{"compound": "reaction of adsorbed cyclo[C(CHCH3)CHCHCHCHCH] with adsorbed O to adsorbed cyclo[C(CHCH2)CHCHCHCHCH] and OH on Ru(0001)", "method": "rev-vdW-DF2", "dTS(C-H), breaking bond [Å]": 1.49, "H-O bond length in the transition state (forming bond) [Å]": 1.24, "magnitude of the TS imaginary frequency with the slab atoms held fixed [cm^-1]": 1396, "net QTAIM charge on the adsorbate in the transition state [e]": -1.22, "ZPE correction to the forward barrier [eV]": -0.14}
{"compound": "the reaction CH3C(O)2CHC(CH)O* + O* → CH3C(O)2CHC(C)O* + OH* on Mo(110)", "method": "rev-vdW-DF2", "dTS(C-H), breaking bond [Å]": 1.51, "H-O bond length in the transition state (forming bond) [Å]": 1.18, "magnitude of the TS imaginary frequency with the slab atoms held fixed [cm^-1]": 1313, "net QTAIM charge on the adsorbate in the transition state [e]": -3.52, "ZPE correction to the forward barrier [eV]": -0.10}